Formula, Symmetry, Case, measured, Theory, Bulk modulus B0 [GPa]
monoclinic Cu2HgSiSe2S2, No. 5, -, -, r2SCAN, 73
hexagonal HfMoP, No. 189, -, -, r2SCAN+rVV10, 220
tetradymite-type Sb2Te2S, -, -, -, r2SCAN, 22
triclinic Cu5Cr2O10, No. 2, -, -, r2SCAN+U, 68
B3 MgO, -, -, "MgO (phase not stated): bulk modulus 160 GPa (single crystal, adiabatic, Birch-Murnaghan fit, shock-wave Hugoniot)", r2SCAN+rVV10, 127
triclinic NiGaMo2O8, No. 1, -, -, r2SCAN+U, 177
orthorhombic SrNiSn2, No. 63, -, -, r2SCAN+rVV10, 67
monoclinic Sc2VO4, No. 12, -, -, r2SCAN+U, 140
2H-WSe2, No. 194, -, bulk modulus 72 GPa, r2SCAN+D4, 49
orthorhombic BaCu2SnSe4, No. 40, -, -, r2SCAN, 41
cubic ordered CdTe0.25S0.75, No. 215, -, -, r2SCAN+rVV10, 57
monoclinic La2SnTe, No. 15, -, -, r2SCAN, 50
CaLa2Sb2, I4/mmm, -, -, r2SCAN+rVV10, 52
tetragonal HfTe, No. 129, -, -, r2SCAN+rVV10, 54
MnV2O5, Cmcm, -, -, r2SCAN, 171
triclinic NaDyCl4, No. 2, -, -, r2SCAN+rVV10, 27
cubic Fe2VSi, No. 225, -, -, r2SCAN, 208
InGaAsP, I212121, -, -, r2SCAN+rVV10, 73
tetragonal PrNi2B2C, No. 139, -, -, r2SCAN, 180
Sb2AsS2, C2/m, -, -, r2SCAN+rVV10, 34
MgHf2N3, Pnma, -, -, r2SCAN, 243
orthorhombic CaPdIn4, No. 63, -, -, r2SCAN+rVV10, 65
cubic MnNiSn, No. 216, -, -, r2SCAN, 102
Ni34Mn3O40, I4/mmm, -, -, r2SCAN+U, 195
Y3MgAl, Cmcm, -, -, r2SCAN, 52
Ca2AlSi3, Imm2, -, -, r2SCAN, 60
BaFe2O4, Cmc21, -, -, r2SCAN+U, 73
Lu5Si3, P63/mcm, -, -, r2SCAN, 85
anti-K2NiF4-type Ca4As2O, -, no spin, -, r2SCAN, 62
orthorhombic YRhGa3Ge, No. 63, -, -, r2SCAN, 104
rhombohedral ordered Mg2Ge0.5Si0.5, No. 166, -, -, r2SCAN+rVV10, 58
CdBeS2, Pna21, -, -, r2SCAN+rVV10, 79